{"compound": "MgTlP", "space_group": "R-3m, rhombohedral", "method": "r2SCAN+rVV10", "average net Bader charge per Mg atom [e]": 1.61, "average net Bader charge per Tl atom [e]": 0.35, "average net Bader charge per P atom [e]": -1.96}
{"compound": "TaIr₂", "space_group": "Cmmm, orthorhombic", "method": "r2SCAN", "R at λ = 450 nm [%]": 57, "R at λ = 550 nm [%]": 57, "R at λ = 633 nm [%]": 56, "R at λ = 650 nm [%]": 56}
{"compound": "V3W(PO4)6", "space_group": "P1", "method": "HSE06", "magnitude of the largest V magnetic moment within atomic spheres [μ_B]": 0.80}
{"compound": "alpha-BaAl₂Ge₂", "method": "r2SCAN", "Ge 4p electron count per atom (filled states)": 3.4, "centre of gravity of the occupied Ge 4p states with respect to the Fermi energy [eV]": -2.86}
{"compound": "ZrPt₅P", "space_group": "P4/mmm, tetragonal", "method": "r2SCAN", "mean Bader atomic volume of zirconium [Å^3]": 11.4, "mean Bader atomic volume of platinum [Å^3]": 17.7, "mean Bader atomic volume of phosphorus [Å^3]": 11.3}
{"compound": "La₈Ag₂Ga", "space_group": "C2/m, monoclinic", "method": "r2SCAN", "mean Bader atomic volume of lanthanum [Å^3]": 30.5, "mean Bader atomic volume of silver [Å^3]": 34.5, "mean Bader atomic volume of gallium [Å^3]": 35.7}
{"compound": "Ag₃Ga(PO₄)₂", "space_group": "C2/m, monoclinic", "method": "r2SCAN", "volume [Å3/atom]": 11.8}
{"compound": "Ti₂MnCu", "space_group": "P4/mmm, tetragonal", "method": "r2SCAN", "wavelength at the reflectance minimum [nm]": 490, "reflectivity at the dip [%]": 45}
{"compound": "Ag₂MgSiS₄", "space_group": "I-4, tetragonal", "method": "r2SCAN", "average net Bader charge per Ag atom [e]": 0.44, "average net Bader charge per Mg atom [e]": 1.68, "average net Bader charge per Si atom [e]": 2.69, "average net Bader charge per S atom [e]": -1.31}
{"compound": "Ca₂Ir₂In₃", "space_group": "C2/m, monoclinic", "method": "r2SCAN", "E_form [eV/atom]": -0.53}
{"compound": "Ca₂CoRu₃Ge₄", "space_group": "P-4m2, tetragonal", "method": "r2SCAN", "V_zz at the Ca nucleus [×10²¹ V/m²]": -2.98, "η_Q(Ca)": 0.10, "Ca NQCC (absolute value) [MHz]": 2.94, "highest Ca NQR frequency [MHz]": 0.630, "V_zz at the Co nucleus [×10²¹ V/m²]": -1.26, "η_Q(Co)": 0.21}
{"compound": "BaCa₂Au₉", "space_group": "R-3m, rhombohedral", "method": "r2SCAN", "E_form [eV/atom]": -0.59}
{"compound": "Mg₂Nb₂O₇", "space_group": "P-1, triclinic", "method": "r2SCAN", "average electron effective mass [mₑ]": 5.60}
{"compound": "V₂Mn", "space_group": "Cmcm, orthorhombic", "method": "r2SCAN", "Curie–Weiss temperature [K]": -4730, "energy width of the spin-wave spectrum [meV]": 786}
{"compound": "CaRuZn", "space_group": "Imma, orthorhombic", "method": "r2SCAN", "average net Bader charge per Ca atom [e]": 1.29, "average net Bader charge per Ru atom [e]": -0.97, "average net Bader charge per Zn atom [e]": -0.32}
{"compound": "Hf3NbRu4", "space_group": "Pmmm", "method": "r2SCAN", "volume-normalised absorption cross-section of a small spherical particle in water over 400–700 nm [μm²/μm³]": 9.6, "volume-normalised absorption cross-section of a small spherical particle in water over 700–1350 nm [μm²/μm³]": 5.0}